Calculated properties

Calculations on NdPdSn (P-62m) with r2SCAN meta-GGA yield an elastic constant (C11) of 152 GPa, an elastic constant (C12) of 57.8 GPa, an elastic constant (C13) of 74.6 GPa, an elastic constant (C33) of 140 GPa and an elastic constant (C44) of 51.9 GPa. Calculations on ZrVCr (Imma) with r2SCAN meta-GGA yield a unscreened plasma energy of free electrons of 3.04 eV, a lowest plasmon of 9.55 eV, a plasmonic quality −ε1/ε2 at 633 nm of 0.26, a sunlight absorbed by an opaque piece of 38 %, a daylight through a 10 nm film of 18 % and a mean interband ε2 from 800 to 2500 nm of 46. Calculations on TlFeMo2O8 (P-3m1) with r2SCAN+U yield a volume of 17.3 Å³ per atom. Calculations on C18H12FNO3 (P-1) with r2SCAN+rVV10 yield an electron mass (along [110]) of 1.9 m_e and an electron mass (at 6° from [1−10]) of 43 m_e. Calculations on C12H11CuIN3S2 (P-1) with r2SCAN+rVV10 yield a bulk modulus of 11 GPa. With r2SCAN meta-GGA, we obtain for Fe3PtAl4 (Pmmm) an energy of formation of -0.43 eV per atom. With r2SCAN meta-GGA, we obtain for Y5Pd4Ga (P4/mmm) an electrons per atom (filled shells, Y 4d) of 2.0, a band centre from the Fermi level (filled shells, Y 4d) of -2.36 eV, an electrons per atom (filled shells, Pd 4d) of 9.3, a band centre from the Fermi level (filled shells, Pd 4d) of -3.39 eV, an electrons per atom (filled shells, Ga 4s) of 1.2 and a band centre from the Fermi level (filled shells, Ga 4s) of -6.34 eV. With HSE06 hybrid DFT, we obtain for Cs2GaBSe4 (C2) a theoretical band gap of 3.32 eV. Calculations on Tm (R-3m) with r2SCAN meta-GGA yield an absorption of a small sphere in water (400 to 700 nm) of 17 μm²/μm³ and an absorption of a small sphere in water (700 to 1350 nm) of 5.3 μm²/μm³. With r2SCAN meta-GGA, we obtain for ErRhIn (P-62m) a wavelength (dip in reflectance) of 560 nm and a reflectance (dip in reflectance) of 45 %. Calculations on BaMg2Ir (Cmcm) with r2SCAN meta-GGA yield a reflectance (450 nm) of 51 %, a reflectance (550 nm) of 50 %, a reflectance (633 nm) of 55 % and a reflectance (650 nm) of 55 %. Calculations on Ba3Ca4Mg (P4/mmm) with r2SCAN meta-GGA yield a net moment of 0.00 μB per atom. Calculations on Sc2Co5NiB2 (P4/mbm) with r2SCAN meta-GGA yield a resistivity times mean free path along worst axis of 29.4 ×10⁻¹⁶ Ω m² and a spin polarisation of current of 33 %. Calculations on La3IrBr3 (I4132) with r2SCAN+rVV10 yield a bulk modulus of 33 GPa. With r2SCAN+rVV10 shifted to the HSE06 gap, we obtain for Ca2PbSnTe4 (I4/mmm) a refractive index at long wavelengths of 4.05, an electronic permittivity of 16.4, a refractive index at 589 nm of 4.78, a birefringence at long wavelengths of 0.242, a birefringence at 589 nm of 0.613 and an onset of direct absorption at 1 per μm of 0.87 eV. With r2SCAN meta-GGA, we obtain for Ca2Pt6As (C2/m) a states at the Fermi level of 0.47 per eV per atom.